First-principles data

At the ωB97M-V/C-PCM//B3LYP-D4 level, Ge–O bond cleavage of the Ge(GeH₃)₂(OH)–OGeH₃ cluster (native GeOx model) by HF in water (with 3 extra explicit water molecules and 1 M etchant, via an associative route) (remark: this method missed its lab check) shows a Gibbs energy barrier at 25 °C (largest rise from the reactants or any minimum reached first) of 53.4 kJ/mol and a log10 of the Eyring rate per bond in s⁻¹ (25 °C, 1 mol/L of etchant) of 3.4.
According to PBE0-D3(BJ)/SMD//B3LYP-D4, Si-O bond breaking by F⁻(aq) in SiO₂ modeled as a SiF₃-OSiH₃ cluster (with 6 extra explicit water molecules and 1 M etchant, via an associative route) (remark: this method missed its lab check) has a Gibbs energy barrier at 25 °C (largest rise from the reactants or any minimum reached first) of 29.0 kJ/mol and a log10 of the Eyring rate per bond in s⁻¹ (25 °C, 1 mol/L of etchant) of 7.7.
According to ωB97M-V/SMD//B3LYP-D4, the aqueous cleavage of the Nb-O bond of NbO(OH)2-ONbO(OH)2 (a cluster model of Nb2O5) by HF with H3O⁺ (3 further explicit waters, etchant at 1 mol/L, its parts already together, a path on which the metal first binds the new group) (remark: this method missed its lab check; the metal has fewer neighbors than in many solids, so may react far more easily than its film; the metal may hold too few waters; ωB97M-V's barriers on metals are below measured ones; forms with a further bridge, which can be much lower, were left out) has a Gibbs energy barrier at 25 °C (largest rise from the reactants or any minimum reached first) of 38.8 kJ/mol and a log10 of the Eyring rate per bond in s⁻¹ (25 °C, 1 mol/L of preassociated etchant) of 6.0.
According to PBE0-D3(BJ)/SMD//B3LYP-D4, the Si-N cleavage reaction in the SiN_x wet etch by aqueous HF (model cluster SiF₃-NHSiH₃) (4 added explicit waters, c(etchant) = 1 mol/L, associative path instead of the lowest path located) (remark: this method missed its lab check; ωB97M-V's Si-N barriers are far below those from measured etch rates) has a Gibbs energy barrier at 25 °C (largest rise from the reactants or any minimum reached first) of 42.5 kJ/mol.